Computed values

Formula; Symmetry; Method; Result
Zr2MnCoIr2Al2; P-4m2; DFT (r2SCAN); "states at Fermi level with spin-orbit coupling 0.27 per eV per atom; cohesive energy with spin-orbit coupling 5.63 eV/atom"
hexagonal Hf3Au4Si2; P-62m, #189; DFT (r2SCAN); "mean Bader basin volume (Hf) 14.1 Å³; mean Bader basin volume (Au) 21.1 Å³; mean Bader basin volume (Si) 16.4 Å³"